Calculated properties

| crystal | symmetry | system | theory | remark | result |
|---|---|---|---|---|---|
| ZrCoSi | Pnma | Ta substituting for Zr, 1 in 8 | HSE12s | - | density of states within about 0.4 eV of the Fermi energy 0.426 states/eV per atom |
| CoNi₂Au₃Sn₆ | C2/m | Pd_Ni center, 25% Pd substitution | hybrid DFT (HSE06) | - | density of states within about 0.4 eV of the Fermi energy 0.358 states/eV per atom |
| La₃Rh₂In₃ | P31m | Hg_In center, 1 in every 9 substituted | DFT-PBEsol | - | density of states within about 0.4 eV of the Fermi energy 0.727 states/eV per atom |
| V₂Pd | Fd-3m | Cd_Pd center, 1 in every 8 substituted | WC | - | density of states within about 0.4 eV of the Fermi energy 0.971 states/eV per atom |
| Ge₄Si₁₁C | Cm | V_Si⁰ center (site 7 of 11), supercell size: 32 atoms | hybrid DFT (HSE06) | - | density of states within about 0.4 eV of the Fermi energy 0.110 states/eV per atom |
| MgMnRh₂ | P4/mmm | Cr_Mn center, 1 in every 8 substituted | DFT-PBEsol | - | density of states within about 0.4 eV of the Fermi energy 0.694 states/eV per atom; DOS spin polarization near E_F -6.22 %; M_tot per cell 0.956 μB; largest on-site spin moment 3.526 μB |
| A15 Mo₃Ge | - | Pt_Mo center, 1 in every 24 substituted | DFT (r2SCAN) | - | density of states within about 0.4 eV of the Fermi energy 0.535 states/eV per atom |
| InGa₂ | Fd-3m | Hg_In center, 1 in every 8 substituted | hybrid DFT (HSE06) | doubtful | density of states within about 0.4 eV of the Fermi energy 0.406 states/eV per atom |
| Pt₂B | P6₃/mmc | Be_Pt center, 1 in every 16 substituted | SOGGA | - | density of states within about 0.4 eV of the Fermi energy 0.440 states/eV per atom |
| SrZrPd₂ | P4/mmm | V_Zr⁰ center, supercell size: 32 atoms | DFT (r2SCAN) | - | density of states within about 0.4 eV of the Fermi energy 0.577 states/eV per atom |
| Fe12Co3Ni | Pm-3m | - | DFT (r2SCAN) | - | density of states within about 0.4 eV of the Fermi energy 0.443 states/eV per atom; DOS spin polarization near E_F -39.13 %; polycrystalline shear modulus in the Voigt-Reuss-Hill approximation 97.68 GPa; Young's modulus (Voigt–Reuss–Hill average) 249.7 GPa; largest on-site spin moment 2.917 μB; orbital part of the moment on the most strongly magnetic element 0.051 μB |
| Nb₄Se₇S | P3m1 | - | HSE06+D3(BJ) | - | density of states within about 0.4 eV of the Fermi energy 0.427 states/eV per atom; E_mix (ref. NbSe₂ and NbS₂, both P-3m1) 1.154 meV atom⁻¹ |
| MgZr₃ | P4/mmm | V_Zr⁰ center (next to 4 Mg and 8 Zr), supercell size: 36 atoms | DFT (r2SCAN) | - | density of states within about 0.4 eV of the Fermi energy 0.940 states/eV per atom |
| Cd₂Zn₄S₂Te₃Se | C2 | - | optPBE-vdW | - | density of states within about 0.4 eV of the Fermi energy 0.041 states/eV per atom |
| Nb₃Fe₇CoAl | P3m1 | V_Fe⁰ center (next to 1 Co and 5 Fe), supercell size: 36 atoms | hybrid DFT (HSE06) | not the ground state | density of states within about 0.4 eV of the Fermi energy 0.469 states/eV per atom; DOS spin polarization near E_F 13.78 %; M_tot per cell 52.59 μB; largest on-site spin moment 3.111 μB |
| Mo7Ag | C2/m | Zn substituting for Ag, 1 in 4 | r2SCAN+SOC | - | density of states within about 0.4 eV of the Fermi energy 0.654 states/eV per atom |
| TiRu₂Ni₂Al₃ | Cm | Mo_Ti center, 1 in every 4 substituted | DFT (r2SCAN) | - | density of states within about 0.4 eV of the Fermi energy 0.507 states/eV per atom |
| NbMoS₂Se₂ | Imm2 | - | rVV10 | - | density of states within about 0.4 eV of the Fermi energy 0.409 states/eV per atom |
| SrInSn₄ | Immm | - | HSEsol | - | density of states within about 0.4 eV of the Fermi energy 0.368 states/eV per atom |
| IrGaO₄ | I4₁md | - | DFT (r2SCAN) | - | density of states within about 0.4 eV of the Fermi energy 0.353 states/eV per atom |
| Hf5TiN6 | R32 | neutral B interstitial, 48-atom cell | r2SCAN+SOC | - | density of states within about 0.4 eV of the Fermi energy 0.270 states/eV per atom |
| TaMoS4 | R3m | Fe substituting for Ta, 1 in 4 | HSE12s | - | density of states within about 0.4 eV of the Fermi energy 0.133 states/eV per atom |
| alpha-SnO | P4/nmm | Fe substituting for Sn, 1 in 16 | DFT (r2SCAN) | - | density of states within about 0.4 eV of the Fermi energy 0.025 states/eV per atom; DOS spin polarization near E_F -11.95 %; M_tot per cell 4 μB; largest on-site spin moment 3.496 μB |
| Pt₅Pd | P2/m | - | DFT-PBEsol | - | density of states within about 0.4 eV of the Fermi energy 1.126 states/eV per atom |
| La2Co2GeSi | P4mm | neutral Co vacancy, 24-atom cell | DFT (r2SCAN) | doubtful | density of states within about 0.4 eV of the Fermi energy 0.620 states/eV per atom; DOS spin polarization near E_F 2.08 %; M_tot per cell 3.939 μB; largest on-site spin moment 1.135 μB |
| Ti₂CoIn | P-1 | Al_Co center, 1 in every 6 substituted | DFT-PBEsol | doubtful: the average over energy may be far from the value at the Fermi level itself, and can even change the other way | density of states within about 0.4 eV of the Fermi energy 0.888 states/eV per atom |
| Ti8Cd2CuAg | Pmm2 | - | HISS | - | density of states within about 0.4 eV of the Fermi energy 0.523 states/eV per atom |
| HfNiCuIn | P-3m1 | Hf_Cu⁰ center, supercell size: 32 atoms | DFT-PBEsol | - | density of states within about 0.4 eV of the Fermi energy 0.564 states/eV per atom |
| CoNi₂ | I4₁/amd | - | DFT-PBEsol | - | density of states within about 0.4 eV of the Fermi energy 1.230 states/eV per atom; DOS spin polarization near E_F -70.29 %; polycrystalline shear modulus in the Voigt-Reuss-Hill approximation 117.6 GPa; Young's modulus (Voigt–Reuss–Hill average) 302.2 GPa; elastic stiffness constant C11 329.5 GPa; elastic stiffness constant C12 178.1 GPa |
| TaWS₃Te | P1 | W_S⁰ center (site 5 of 6), supercell size: 24 atoms | r2SCAN+rVV10 | - | density of states within about 0.4 eV of the Fermi energy 0.300 states/eV per atom |
| ScAl₂ | P6₃/mmc | Y_Sc center, 1 in every 12 substituted | DFT-PBEsol | - | density of states within about 0.4 eV of the Fermi energy 0.596 states/eV per atom |
| Hf₂Ta₂Se₇Te | Pm | Taᵢ⁰ center, supercell size: 24 atoms | r2SCAN+D3(BJ) | - | density of states within about 0.4 eV of the Fermi energy 0.331 states/eV per atom |